We ran r²SCAN ΔSCF on r²SCAN+rVV10 geometries on a C atom (in a molecule with no bond to the surface; bonded to H, O and C) of intact adsorbed butanal on amorphous SiO2 with 4.1 OH per nm² (coverage 0.69 per nm²) (remark: its lab check passed, but had no case like this; one small patch, and a learned potential made the glass; the surface is metastable, as it has a lower form; at best metastable, as a reacted form is lower; less sure, as electrons probably drifted into a level that the hole pulls down) and found that its binding energy Eb of the carbon 1s level with respect to the vacuum level of the surface without adsorbates (calibrated to one measured line) is 293.86 eV.